| Crystal | Space group | Case | Method | Remark | Result |
|---|---|---|---|---|---|
| hydroxylated ZrO2(-111) in the monoclinic phase, with 4.5 bridging OH/nm² | - | reaction [C6H5N]H* + HfCl4 → [C6H5N]HfCl3* + HCl at a full inhibitor layer of aniline (bound by aniline + OH* → C6H6N* + H2O; 2.3 per nm²), 1.33 nm² cell, gas at 10 Pa | transition-state theory on optB88-vdW//r²SCAN+rVV10 | not checked against measurements; a higher saddle may lie on the way; from a constrained structure, not a true saddle; the true top may be higher; with estimated vibrations | log k (base 10, k in s⁻¹) for the surface reaction from the adsorbed state at 250 °C 2.5 |
| gas-phase reaction ZrH → Zr + H | - | - | ωB97M(2)//PBE0-D3(BJ) | not checked against measurements; spin-orbit coupling is treated only roughly; a ground state's spin is unsure | BDE at 298 K 243.8 kJ/mol |
| GaN/SiO2 heterostructure formed on the polar surfaces of GaN | - | Si atom (bonded to 4 O at 1.57 to 1.81 Å; 2.9 Å from the defect's centre; 2.5 Å into the amorphous SiO2 from the interface at the Ga face (0001) of GaN) at an O vacancy (charge +2; 1.2 Å into the amorphous SiO2 from the interface at the Ga face (0001) of GaN) in a stack | HSE06 ΔSCF | atoms' shifts narrowly missed their lab check; one small model of the interface; atoms move off their sites; the frozen core made Si's shifts 12% too large in test molecules | Si 2p CLS vs. mean BE inside defect-free a-SiO2 1.04 eV |
| amorphous Al2O3 with 7.2×10¹⁴ OH/cm² | - | reaction O-H* + SiH3(nBu) → O-SiH2(nBu)* + H2 (SiH3(nBu) = butylsilane), 1.11 nm² cell, gas at 10 Pa | transition-state theory on ωB97M-V//r²SCAN+rVV10 | r2SCAN+rVV10 missed its lab check on sticking probabilities; a higher saddle may lie on the way; includes a surface proton's move; one patch of a glass that a learned potential made; the slab has a lower form | log10 of the net rate per site in s⁻¹ at 150 °C, ignoring competing reactions -4.9; log10 of the net rate per site in s⁻¹ at 250 °C, ignoring competing reactions -4.4; log10 of the net rate per site in s⁻¹ at 350 °C, ignoring competing reactions -4.1; log10 of the net rate per site in s⁻¹ at 450 °C, ignoring competing reactions -3.8 |
| amorphous mixed oxide of indium, gallium and zinc in the atomic proportions 3:1:2 | - | In atom (with a share of the trapped electrons; neighbours O at 2.19, 2.20 and 2.21 Å; nearest metal Zn at 2.75 Å; 1.45 Å from the defect) at an O vacancy (charge 0; the missing O was bonded to 1 In, 1 Ga and 2 Zn; nearest metals In at 1.4 Å, Zn at 1.8 Å, Zn at 2.6 Å, Ga at 3.0 Å and Ga at 3.6 Å) | r2SCAN | such values missed their lab check, which had only other elements; a learned potential made the glass | C_Q (e²qQ/h) of ¹¹⁵In -274 MHz; ηQ 0.54 |
| GaN(0001), with three Cl for every four top Ga atoms | - | etch step *GaCl2 + *N + HF(g) + H2O(g) → *GaCl2-F + *N-H + H2O(g) (HF splitting its H-F bond over GaCl2 and N, with H2O as the proton's relay), 1.05 nm² cell | r²SCAN+rVV10 | not checked against measurements; a higher saddle may lie on the way; other bonds change too; the polar slab has an unscreened field; the product isn't quite the equation's; the saddle covers only a later part of the step; the saddle covers only part of the step | reverse activation barrier relative to the adsorbed products 1.31 eV |
| hcp Ru(0001) / 7 atomic planes of N-terminated WC-type TaN(0001) / hcp Ru(0001) junction | - | listed from the bottom up, matched at 16:13:16 surface cells, strained by up to 1.4%, each crystal's close-packed rows turned from the last one's by 14° then 14° | r2SCAN | an idealized interface | interlayer distance from the underlying Ru to the TaN 1.80 Å; minimum Ru–N separation across the lower Ru/TaN interface 1.99 Å; minimum Ru–Ta separation across the lower Ru/TaN interface 3.00 Å |
| V_O in a-In-Zn-O (In:Zn = 1:3) | - | 153-atom sample no. 5 | HISS + transition-state theory with r²SCAN prefactors | a learned potential made the glass; not checked against measurements | log10 D (cm²/s) at 100 °C, EF at the CBM, with trapping in charge state 0 -25.6; log10 D (cm²/s) at 200 °C, EF at the CBM, with trapping in charge state 0 -19.8; log10 D (cm²/s) at 300 °C, EF at the CBM, with trapping in charge state 0 -16.0; log10 D (cm²/s) at 400 °C, EF at the CBM, with trapping in charge state 0 -13.3 |
| 180° DW on (10-10) in wurtzite-type Al0.833Lu0.167N | - | the zigzag inversion boundary IDB*, one random arrangement of 216 sites | r²SCAN+rVV10 | not checked against measurements | DW energy 206 mJ/m²; mean domain-wall motion barrier (rigid planar wall, one step) 489 mJ/m² |
| wet-chemical oxidation of the Ge-Ge bond in a GeHF2-GeH3 cluster representing germanium by aqueous PAA (peracetic acid) | - | 3 further explicit waters, etchant at 1 mol/L, multistep oxidation | PBE0-D3(BJ)/SMD//B3LYP-D4 | this method missed its lab check; in ωB97M-V/SMD it lies below a neighboring minimum, so is no barrier from that side | G(TS1) − G(separated reactants) for Ge–O bond formation with H transfer at 25 °C 29.2 kJ/mol |
| unsupported (100) nanosheet comprising 8 cationic layers of t-HfO2 (P42/nmc) | - | indexed on a 3.6 × 3.6 × 5.2 Å cell, with 1 × (3 O replaced by 2 N) on each face per 37 Å² cell | r²SCAN+rVV10 | not checked against measurements; it may have no barrier to the lower form; rough, as the bare film leaves this phase; only metastable | total energy change from the clean film per replacement of 3 O by 2 N, with NH3 uptake and H2O release (exothermic if negative) 5.199 eV |
| a single Mo adatom on Cu(110) under 3% of biaxial tension | - | - | transition-state theory on RPBE with r²SCAN+rVV10's prefactor | not checked against measurements; the adatom is metastable, as it's lower once it enters or rearranges the surface; only a scale, as the barrier is under 3 kT | k_hop per path along the easiest direction (T = 400 °C) 1.2e+11 s⁻¹ |
| trisilicon tetranitride | - | primary N recoil, β-Si3N4 structure, on a threefold axis, bonded to 3 Si, 182-atom cell at 0 K, kicked about 3° off [0001], 87° from pointing at a bonded neighbour, on a line that passes 0.1 Å from the N atom 2.9 Å ahead, one trajectory after a recoil of 17.2 eV | HSE06 on r²SCAN geometries | not checked against measurements | stored energy of the relaxed damage 10.85 eV |
| YAG (yttrium aluminium garnet) | Ia-3d | point defect Ti_Y, in the growth that favours it most, with chemical potentials relative to the elements of -1.02 eV for Ti and -3.17 eV for Y | r²SCAN with HSE06 band edges | not checked against measurements | defect formation energy ΔHD,q (q = +1, EF = EV) -2.43 eV; defect formation energy ΔHD,q (q = 0, EF = EV) 0.87 eV; defect formation energy ΔHD,q (q = -1, EF = EV) 5.88 eV; defect formation energy at mid-gap 0.70 eV |
| the reaction CH2CHCH2* + O* → CH2CHCH* + OH* on Co(0001) | - | - | RPBE//rev-vdW-DF2 | not checked against measurements | ΔE_rxn (species adsorbed separately) 0.32 eV |
| gaseous SnCl4(NHMe2) | - | name: tetrachloro(dimethylamine)tin | binary-encounter-Bethe (BEB) theory on Hartree-Fock orbitals with an ωB97M-V threshold | not checked against measurements | total electron-impact ionization cross section at 12 eV 0.325 Å²; total electron-impact ionization cross section at 15 eV 2.56 Å²; total electron-impact ionization cross section at 20 eV 7.87 Å²; total electron-impact ionization cross section at 30 eV 15.4 Å²; total electron-impact ionization cross section at 50 eV 21.7 Å²; total electron-impact ionization cross section at 70 eV 22.9 Å² |